Computed values

When Ag3Rb3As2 in R-3m, No. 166 is calculated with WC (remark: doubtful), the harmonic mean of the directional hole effective masses is 0.697 m_0.
When CdCaBaSb2 in Cmc2_1, No. 36 is calculated with WC, the harmonic mean of the directional hole effective masses is 0.180 m_0.
When Ag2RbCsS6 in C2, No. 5 is calculated with DFT (PBEsol), the harmonic mean of the directional hole effective masses is 1.508 m_0 and the formation energy referenced to the C2/c phases of CsAgS3 and RbAgS3 is 2.010 meV/atom.
We ran r²SCAN+rVV10 on PbSr4S5 in I4/mmm, No. 139 and found that its harmonic mean of the directional hole effective masses is 0.251 m_0.
When BaCaCdAs2 in Cmc21 is calculated with BLYP, the harmonic mean of the directional hole effective masses is 0.235 m_0.
When a freestanding sheet of UB2O6 in C2/c, No. 15 (number of layers: 2) is calculated with r²SCAN+D4 (remark: doubtful), the harmonic mean of the directional hole effective masses is 5.365 m_0.
We ran mBJ on Li4LaSb3O8 in I4mm and found that its harmonic mean of the directional hole effective masses is 0.340 m_0.
We ran DFT (PBEsol) on ZnCaO2 in P3_121, No. 152 (remark: doubtful) and found that its harmonic mean of the directional hole effective masses is 3.494 m_0.
We ran TPSS on SiGeC4N8 in P-43m (remark: doubtful) and found that its harmonic mean of the directional hole effective masses is 1.074 m_0.
We ran DFT (r2SCAN) on Mg3La3Cu3As5P in P31m and found that its harmonic mean of the directional hole effective masses is 0.373 m_0 and its formation energy referenced to the P3m1 phases of MgLaCuP2 and MgLaCuAs2 is 4.593 meV/atom.
When a freestanding sheet of AlCrSe3 in P2_1/m, No. 11 (number of layers: 2) is calculated with r²SCAN+rVV10, the harmonic mean of the directional hole effective masses is 0.648 m_0 and the largest single-site spin moment (m_max) is 3.046 μB.
We ran r²SCAN+rVV10 on Co2Ge3O8 in C2/m, No. 12 and found that its harmonic mean of the directional hole effective masses is 3.471 m_0 and its largest single-site spin moment (m_max) is 2.599 μB.
When Al4GaInAs6 in Cm, No. 8 is calculated with DFT (r2SCAN), the harmonic mean of the directional hole effective masses is 0.221 m_0 and the formation energy referenced to the Imm2 phases of InAl2As3 and GaAl2As3 is 3.656 meV/atom.
When ZnMgSrSb2O8 in P3, No. 143 is calculated with DFT (PBEsol) (remark: doubtful), the harmonic mean of the directional hole effective masses is 5.859 m_0.
We ran r²SCAN+D3(BJ) on CdPSe2S in C2/m, No. 12 (remark: doubtful) and found that its harmonic mean of the directional hole effective masses is 0.695 m_0.
When Ba2SiTe4 in Ama2 is calculated with DFT (r2SCAN) (remark: doubtful), the harmonic mean of the directional hole effective masses is 1.396 m_0.